Simulation summary

α-quartz SiO2(0001) with 9.7 geminal silanols per nm², band of the Si-O stretch of OH bonded to Si (3 modes per cell) at the reacting site before the step O-H* + SiMe3(NMe2) → O-SiMe3* + HNMe2, 1.4 nm² cell by DFT-PBEsol -> bond length averaged over the stretching bonds 1.635 Å